DFT results

AgF2 (space group P21/c), sheet, 2 layers; PBE+D3(BJ); cleavage energy E_cl 0.6 J/m²
hcp osmium, substitutional Ag atom, +1.5% equibiaxial strain parallel to (0001), Ag doping level 4.17%; GGA-PBEsol; lattice constant a 2.771 angstrom; cell length c 4.290 angstrom; average bond length at the dopant site (12 nearest neighbors) 2.760 angstrom; change in average atomic volume 0.294 %
Nb2WMoS8 (space group P3m1), Ta substituting for Nb (site 1 of 2), 25% Ta; LDA (remark: doubtful); D(E) averaged from about 0.4 eV below to about 0.4 eV above E_F 0.344 states/eV per atom
SnSi5Ge6 (space group Pm), neutral Si vacancy (site 2 of 5), 24-atom cell, from the pure elements; AM05 (remark: doubtful: it includes the strain energy of another functional's geometry); E_form 2.2 eV
rock-salt BaO (space group Fm-3m), (001) surface, 14.0 Å film; GGA-PBEsol; average distance from each atom to its closest neighbor 2.654 angstrom; slab thickness between the outermost nuclei 11.01 angstrom; minimum atomic pair distance r_min 2.596 angstrom
GeBi₂Te₄ (space group R3m, no. 160); r²SCAN+rVV10; hole conductivity effective mass (directional harmonic mean) 0.436 m₀
TiHfCN (space group R3m), neutral Hf-on-Ti antisite, 28-atom cell, from the pure elements; GGA-PBEsol (remark: doubtful: it includes the strain energy of another functional's geometry); E_form -0.4 eV
Al₄Co (space group P1̄, no. 2); MACE-MPA-0 (machine-learned potential); volume 15 Å^3/atom